Calculated properties

## ordered In₀.₆Ga₀.₄As₀.₄P₀.₂Sb₀.₄ (C2, monoclinic)
DFT (r2SCAN) results
energy of formation: -0.29 eV/atom

## AuN₂Se (P1̄, triclinic)
OFR2 results
remark: doubtful: it includes the strain energy of another functional's geometry
energy of formation: -0.03 eV/atom

## PdAg₂F₅ (C2/c, monoclinic)
GAM results
remark: doubtful: it includes the strain energy of another functional's geometry
energy of formation: -1.33 eV/atom

## HfWSi (Pnma, orthorhombic)
DFT (LDA) results
remark: doubtful: it includes the strain energy of another functional's geometry
energy of formation: -0.66 eV/atom

## HfS₂ (Fd3̄m, cubic)
PET-MAD-S 1.6 (machine-learned potential) results
energy of formation: -1.83 eV/atom

## Pb5S2SeTe2 (Imm2)
revTPSS results
remark: doubtful: it includes the strain energy of another functional's geometry
energy of formation: -0.47 eV/atom

## BaCaAg₂TeSF₂ (Imm2, orthorhombic)
mBEEF results
remark: doubtful: it includes the strain energy of another functional's geometry
energy of formation: -2.12 eV/atom

## Ti₃HfCN₃ (Amm2, orthorhombic)
DFT (LDA) results
remark: doubtful: it includes the strain energy of another functional's geometry
energy of formation: -1.85 eV/atom